Calculated properties

NiCu$_{2}$ [P$\bar{3}$m1, trigonal] / r2SCAN / energy of the cheapest swap of two unlike atoms 0.12 eV